Computed values

Within DFT-LDA, P incorporated on the O sublattice (P_O) in Ca₆Mg₂O [Fm3̄m, no. 225] (1 in 4) is found to have a DOS within ~0.4 eV of EF of 0.841 states/eV per atom. B₄AlSb₃As₂ [Imm2, no. 44] was studied in r2SCAN meta-GGA, where its atomic volume equals 18.1 Å³ per atom. A neutral N vacancy (next to 4 Hf and 2 Sc) in Sc3Hf5N8 [R-3m] (32-atom cell) was studied in HSE06 hybrid DFT, where its DOS within ~0.4 eV of EF equals 0.195 states/eV per atom. Within r2SCAN meta-GGA, Ni incorporated on the Ge sublattice (Ni_Ge) in Hg2CuTi-type Mn₂CoGe (1 in 8) (remark: doubtful: the average over energy may be far from the value at the Fermi level itself, and can even change the other way) is found to have a DOS within ~0.4 eV of EF of 0.420 states/eV per atom and a spin polarization around the Fermi energy of -0.03 %. Within r2SCAN meta-GGA, Ba₂BiAs₅ [Cm, no. 8] is found to have an average bond length from As to its 2 closest atoms of 2.522 Å and an average bond length from Bi to its 2 closest atoms of 2.735 Å. Within HSE06 hybrid DFT, RbLi₂BiCl₆(112̄0) [R3̄, no. 148] (9.9 Å film) is found to have a calculated direct band gap of 4.515 eV. Within DFT (PBEsol), the (110) surface of Cs2InCrI6 [Fm-3m] (8.3 Å film) (remark: not the ground state) is found to have a surface energy of 0.13 J/m2. Sc₃Si₅ [P31m, no. 157] was studied in TM (remark: doubtful: the average over energy may be far from the value at the Fermi level itself, and can even change the other way), where its DOS within ~0.4 eV of EF equals 0.357 states/eV per atom.